Simulation summary

crystal  space group  case  functional  remark  result
GaAl3P4  P-43m  bands: r2scan, direction: fastest, kelvin: 300, field: 100, length: 50  Monte Carlo on r2SCAN's valleys  -  peak drift velocity vp of electrons 1.17 10⁷ cm/s; field required for 90% of maximum electron velocity 120 kV/cm; percentage fall in electron velocity from its maximum on doubling the field 17 %; electron drift velocity vd at E = 100 kV/cm 0.98 10⁷ cm/s; electron ⟨E⟩ at 100 kV/cm 0.090 eV; average electron transit velocity for the first 50 nm traveled in a 100 kV/cm field 0.93 10⁷ cm/s
CuBS2  I-42d  bands: hse06, direction: fastest, kelvin: 300, field: 100, length: 50, screening: 0.039  ensemble Monte Carlo (on r2SCAN's valleys corrected by HSE06, with an input set by hand)  with an input chosen by hand  peak drift velocity vp of electrons 1.69 10⁷ cm/s; field required for 90% of maximum electron velocity 80 kV/cm; percentage fall in electron velocity from its maximum on doubling the field 17 %; electron drift velocity vd at E = 100 kV/cm 1.64 10⁷ cm/s; electron ⟨E⟩ at 100 kV/cm 0.148 eV; average electron transit velocity for the first 50 nm traveled in a 100 kV/cm field 1.55 10⁷ cm/s
tetragonal Cd₂Hg₂Te₅Zn  I4̄m2  -  ensemble Monte Carlo (on r2SCAN's valleys corrected by HSE06)  -  peak drift velocity vp of electrons 1.63 10⁷ cm/s; field required for 90% of maximum electron velocity 5.3 kV/cm; μe along the field (Monte Carlo) 3100 cm²/(V s); average electron transit velocity for the first 50 nm traveled in a 100 kV/cm field 4.98 10⁷ cm/s
sulvanite Cu3NbS4  P-43m  -  ensemble Monte Carlo (on r2SCAN's valleys corrected by HSE06)  -  peak drift velocity vp of electrons 0.47 10⁷ cm/s; field required for 90% of maximum electron velocity 100 kV/cm; μe along the field (Monte Carlo) 98 cm²/(V s); electron ⟨E⟩ at 100 kV/cm 0.078 eV; average electron transit velocity for the first 50 nm traveled in a 100 kV/cm field 0.409 10⁷ cm/s; electron drift velocity vd at E = 100 kV/cm 0.42 10⁷ cm/s
tetragonal BeHgTe₂  I4̄2d  bands: hse06, direction: fastest, kelvin: 300, field: 100, length: 50  ensemble Monte Carlo (on r2SCAN's valleys corrected by HSE06)  -  peak drift velocity vp of electrons 0.76 10⁷ cm/s; field required for 90% of maximum electron velocity 63 kV/cm; percentage fall in electron velocity from its maximum on doubling the field 7 %; electron drift velocity vd at E = 100 kV/cm 0.76 10⁷ cm/s; electron ⟨E⟩ at 100 kV/cm 0.262 eV; average electron transit velocity for the first 50 nm traveled in a 100 kV/cm field 1.16 10⁷ cm/s
tetragonal Ga₂O₆Sr₃  I4/mmm  -  ensemble Monte Carlo (on r2SCAN's valleys corrected by HSE06)  still rising where the simulation ends  peak drift velocity vp of electrons 1.91 10⁷ cm/s
delafossite AgAlO2  R-3m  -  ensemble Monte Carlo (on r2SCAN's valleys corrected by HSE06)  -  peak drift velocity vp of electrons 2.20 10⁷ cm/s; field required for 90% of maximum electron velocity 260 kV/cm; μe along the field (Monte Carlo) 280 cm²/(V s); electron ⟨E⟩ at 300 kV/cm 0.162 eV; average electron transit velocity for the first 50 nm traveled in a 300 kV/cm field 2.03 10⁷ cm/s; electron drift velocity vd at E = 300 kV/cm 2.07 10⁷ cm/s
Mg4ZnO5  C2/m  bands: hse06, direction: fastest, kelvin: 300, field: 143, length: 50, mass: 0.22, alpha: 0.5, screening: 0.1548, deformation: 0.5  ensemble Monte Carlo (on r2SCAN's valleys corrected by HSE06, with an input set by hand)  with an input chosen by hand  peak drift velocity vp of electrons 2.99 10⁷ cm/s; field required for 90% of maximum electron velocity 300 kV/cm; electron drift velocity vd at E = 143 kV/cm 1.95 10⁷ cm/s; electron ⟨E⟩ at 143 kV/cm 0.081 eV; average electron transit velocity for the first 50 nm traveled in a 143 kV/cm field 1.84 10⁷ cm/s; μe along the field (Monte Carlo) 630 cm²/(V s)
sulvanite Cu3NbSe4  P-43m  bands: hse06, direction: fastest, kelvin: 300, field: 20, length: 50, mass: 1.0  ensemble Monte Carlo (on r2SCAN's valleys corrected by HSE06, with an input set by hand)  with an input chosen by hand  peak drift velocity vp of electrons 0.33 10⁷ cm/s; field required for 90% of maximum electron velocity 64 kV/cm; electron drift velocity vd at E = 20 kV/cm 0.143 10⁷ cm/s; electron ⟨E⟩ at 20 kV/cm 0.046 eV; average electron transit velocity for the first 50 nm traveled in a 20 kV/cm field 0.13 10⁷ cm/s; μe along the field (Monte Carlo) 83 cm²/(V s)
Mg2ZnAs2  P3m1  bands: hse06, direction: fastest, kelvin: 300, field: 100, length: 50, mass: 0.08  ensemble Monte Carlo (on r2SCAN's valleys corrected by HSE06, with an input set by hand)  with an input chosen by hand, with couplings borrowed from higher states  peak drift velocity vp of electrons 1.90 10⁷ cm/s; field required for 90% of maximum electron velocity 19 kV/cm; threshold field Eth for peak electron velocity 26 kV/cm; percentage fall in electron velocity from its maximum on doubling the field 26 %; average electron transit velocity for the first 50 nm traveled in a 100 kV/cm field 4.03 10⁷ cm/s; μe along the field (Monte Carlo) 1200 cm²/(V s)
orthorhombic MoN₄Zn₃  Pmn2₁  -  ensemble Monte Carlo (on r2SCAN's valleys corrected by HSE06)  with couplings borrowed from higher states  peak drift velocity vp of electrons 0.70 10⁷ cm/s; field required for 90% of maximum electron velocity 1000 kV/cm; μe along the field (Monte Carlo) 25 cm²/(V s); electron ⟨E⟩ at 100 kV/cm 0.045 eV; average electron transit velocity for the first 50 nm traveled in a 100 kV/cm field 0.20 10⁷ cm/s; electron drift velocity vd at E = 100 kV/cm 0.20 10⁷ cm/s
InVO4  Cmcm  bands: hse06, direction: fastest, kelvin: 300, field: 300, length: 50, alpha: 1.0  ensemble Monte Carlo (on r2SCAN's valleys corrected by HSE06, with an input set by hand)  with an input chosen by hand, still rising where the simulation ends  peak drift velocity vp of electrons 1.10 10⁷ cm/s
orthorhombic BaO₃Zn₂  Immm  -  ensemble Monte Carlo (on r2SCAN's valleys corrected by HSE06)  -  peak drift velocity vp of electrons 1.88 10⁷ cm/s; field required for 90% of maximum electron velocity 300 kV/cm; μe along the field (Monte Carlo) 130 cm²/(V s); electron ⟨E⟩ at 300 kV/cm 0.153 eV; average electron transit velocity for the first 50 nm traveled in a 300 kV/cm field 1.63 10⁷ cm/s; electron drift velocity vd at E = 300 kV/cm 1.70 10⁷ cm/s
tetragonal BeCu₂GeS₄  I4̄2m  bands: hse06, direction: fastest, kelvin: 300, field: 100, length: 50, screening: 0.0072  ensemble Monte Carlo (on r2SCAN's valleys corrected by HSE06, with an input set by hand)  with an input chosen by hand  peak drift velocity vp of electrons 0.83 10⁷ cm/s; field required for 90% of maximum electron velocity 63 kV/cm; percentage fall in electron velocity from its maximum on doubling the field 5 %; electron drift velocity vd at E = 100 kV/cm 0.82 10⁷ cm/s; electron ⟨E⟩ at 100 kV/cm 0.103 eV; average electron transit velocity for the first 50 nm traveled in a 100 kV/cm field 0.84 10⁷ cm/s
LuScN2  R-3m  -  ensemble Monte Carlo (on r2SCAN's valleys corrected by HSE06)  with imaginary phonons left out, still rising where the simulation ends  peak drift velocity vp of electrons 2.85 10⁷ cm/s
YAlSe3  Cmcm  bands: hse06, direction: fastest, kelvin: 300, field: 100, length: 50  ensemble Monte Carlo (on r2SCAN's valleys corrected by HSE06)  -  peak drift velocity vp of electrons 1.16 10⁷ cm/s; field required for 90% of maximum electron velocity 100 kV/cm; threshold field Eth for peak electron velocity 150 kV/cm; percentage fall in electron velocity from its maximum on doubling the field 26 %; electron drift velocity vd at E = 100 kV/cm 1.04 10⁷ cm/s; electron ⟨E⟩ at 100 kV/cm 0.098 eV
trigonal AlGeTe₃  P3̄1m  bands: r2scan, direction: fastest, kelvin: 300, field: 100, length: 50  Monte Carlo on r2SCAN's valleys  -  peak drift velocity vp of electrons 0.443 10⁷ cm/s; field required for 90% of maximum electron velocity 60 kV/cm; percentage fall in electron velocity from its maximum on doubling the field 8 %; electron drift velocity vd at E = 100 kV/cm 0.44 10⁷ cm/s; electron ⟨E⟩ at 100 kV/cm 0.125 eV; average electron transit velocity for the first 50 nm traveled in a 100 kV/cm field 0.47 10⁷ cm/s
InSiS3  R-3  bands: hse06, direction: fastest, kelvin: 300, field: 100, length: 50  ensemble Monte Carlo (on r2SCAN's valleys corrected by HSE06)  -  peak drift velocity vp of electrons 1.22 10⁷ cm/s; field required for 90% of maximum electron velocity 53 kV/cm; threshold field Eth for peak electron velocity 70 kV/cm; percentage fall in electron velocity from its maximum on doubling the field 36 %; electron drift velocity vd at E = 100 kV/cm 1.04 10⁷ cm/s; electron ⟨E⟩ at 100 kV/cm 0.284 eV
brownmillerite In₂O₅Sr₂  -  -  ensemble Monte Carlo (on r2SCAN's valleys corrected by HSE06)  -  peak drift velocity vp of electrons 2.03 10⁷ cm/s; field required for 90% of maximum electron velocity 350 kV/cm; μe along the field (Monte Carlo) 130 cm²/(V s); electron ⟨E⟩ at 300 kV/cm 0.148 eV; average electron transit velocity for the first 50 nm traveled in a 300 kV/cm field 1.604 10⁷ cm/s; electron drift velocity vd at E = 300 kV/cm 1.68 10⁷ cm/s
HfSe3  P21/m  -  ensemble Monte Carlo (on r2SCAN's valleys corrected by HSE06)  with couplings borrowed from higher states, still rising where the simulation ends  peak drift velocity vp of electrons 1.33 10⁷ cm/s
CsMg4P3  P4/mmm  -  ensemble Monte Carlo (on r2SCAN's valleys corrected by HSE06)  -  peak drift velocity vp of electrons 1.22 10⁷ cm/s; field required for 90% of maximum electron velocity 150 kV/cm; μe along the field (Monte Carlo) 100 cm²/(V s); electron ⟨E⟩ at 100 kV/cm 0.088 eV; average electron transit velocity for the first 50 nm traveled in a 100 kV/cm field 0.80 10⁷ cm/s; electron drift velocity vd at E = 100 kV/cm 0.84 10⁷ cm/s
wurtzite-stannite Cu2ZnGeS4  Pmn21  bands: hse06, direction: fastest, kelvin: 300, field: 100, length: 50, height: 0.72  ensemble Monte Carlo (on r2SCAN's valleys corrected by HSE06, with an input set by hand)  with an input chosen by hand  peak drift velocity vp of electrons 1.52 10⁷ cm/s; field required for 90% of maximum electron velocity 31 kV/cm; threshold field Eth for peak electron velocity 45 kV/cm; percentage fall in electron velocity from its maximum on doubling the field 21 %; electron drift velocity vd at E = 100 kV/cm 1.14 10⁷ cm/s; electron ⟨E⟩ at 100 kV/cm 0.518 eV
K2NiF4-type O₄Sr₂Ti  -  bands: hse06, direction: fastest, kelvin: 300, field: 300, length: 50, mass: 1.0  ensemble Monte Carlo (on r2SCAN's valleys corrected by HSE06, with an input set by hand)  with an input chosen by hand, still rising where the simulation ends  peak drift velocity vp of electrons 0.79 10⁷ cm/s
tetragonal HgMg₃Se₄  I4̄2m  bands: hse06, direction: fastest, kelvin: 300, field: 100, length: 50  ensemble Monte Carlo (on r2SCAN's valleys corrected by HSE06)  -  peak drift velocity vp of electrons 1.57 10⁷ cm/s; field required for 90% of maximum electron velocity 53 kV/cm; threshold field Eth for peak electron velocity 71 kV/cm; percentage fall in electron velocity from its maximum on doubling the field 29 %; electron drift velocity vd at E = 100 kV/cm 1.39 10⁷ cm/s; electron ⟨E⟩ at 100 kV/cm 0.507 eV